Computed values

Crystal	System	Functional	Remark	on-site force constant of Bi along the softest direction [eV/Å²]	Intermediate principal value of the onsite force-constant tensor Φii of the bismuth atom [eV/Å²]	Bi self-force constant along the stiffest principal axis [eV/Å²]
wurtzite gallium mononitride	Bi_Ga, charge state +2	DFT-PBEsol	from a small supercell, whose images affect the defect strongly	25.0	27.0	27.0